First-principles data

formula & system & method & remark & result \\
\hline
atomic H adsorbed on Pt(111), with a quarter layer of O in fcc hollows (2×2) & coverage 0.94 per nm² & RPBE & - & shortest bond from adsorbate H to surface Pt 1.56 Å \\
N-decorated Σ11 (113)[1-10] STGB of FCC Rh & 1.19 solute atoms/nm² & r2SCAN & this method missed its lab check & segregation energy from its most stable site in bulk Rh (negative if bound) (most stable site) -0.52 eV \\
missing oxygen atom in amorphous In-Ga-Zn oxide with In, Ga and Zn in the atomic ratio 2:1:3 & sample #3, 162 atoms & DD-PBE0 & a learned potential made the glass; not checked against measurements; corrected for the glass's own relaxation & transition level below conduction band (+2/0, between each charge's most stable site) -0.31 eV \\
fluorine-on-oxygen substitutional defect in InGaZnO4 (amorphous, low density, 5.53 g/cm³) & O site with d(O–Zn) = 1.98 Å and d(O–In) = 2.15, 2.40, 2.40 Å in the defect-free cell & HSE06 (relaxed in HSE06) & a learned potential made the glass; not checked against measurements; one site in one model & transition level below conduction band (+1/-1) -0.61 eV \\
gaseous tetrakis(dimethylamido)tin (Sn(NMe2)4) & N atom (bonded to 2 C and Sn; one of 4 alike), isolated gas-phase molecule & HSE06 ΔSCF on r2SCAN+rVV10 geometries & - & core-level N 1s binding energy (from the vacuum level, calibrated to one measured line) 403.44 eV; core-level N 1s binding-energy shift (relative to N bonded to 3 H in gaseous NH3) -2.08 eV \\
cyclo[C(CH2CH3)(Si)CHCHCHCH] adsorbed on Si-terminated IrSi(011) (axes b < a < c) & - & r2SCAN+rVV10//rev-vdW-DF2 & the same calculation in rev-vdW-DF2 missed its lab check & formation energy (against CH4(g), SiH4(g) and H2(g)) 5.97 eV \\
1H-MoTe2 monolayer, free-standing, with one top-side Te point vacancy and one Sb atom & - & rev-vdW-DF2 on r2SCAN+rVV10 geometries & not checked against measurements & barrier to pass through the sheet from where it lands (from above) 5.36 eV; barrier to pass through the sheet from where it lands (from below) 1.44 eV \\
O on B's site beside Cl on N's site in free-standing monolayer h-BN & - & HSE06 & the same atoms are lower as another defect; depends on the cell's size; not checked against measurements & formation energy when neutral (from O2 gas, Cl2 gas, α-B and N2 gas) 7.48 eV \\